First-principles data

We ran MACE-MPA-0 (machine-learned potential) on Hf substituting for Y in LaYSeS in R3m (1 in 7) and found that its substitutional energy is 1.87 eV.
When lutetium on the hafnium site in Mg<sub>2</sub>HfSnO<sub>6</sub> in R3 (substitution level 1/4) is calculated with r2SCAN-L (remark: doubtful: it includes the strain energy of another functional's geometry), the substitutional energy is 3.15 eV.
When sodium on the titanium site in ordered Zr<sub>0.5</sub>Ti<sub>0.5</sub>Te<sub>2</sub> in P2/m (substitution level 1/4) is calculated with r2SCAN+D3(BJ), the substitutional energy is 2.04 eV.
We ran PET-OMat-S (machine-learned potential) on Nb substituting for Ta (14-fold site) in Ta6MnAl6 in R-3m (1 in 24) (remark: not the ground state) and found that its substitutional energy is -0.11 eV.